Calculations on CoCu₃ (space group #221) with PBEsol yield a Θ_D (elastic) of 372.0 K.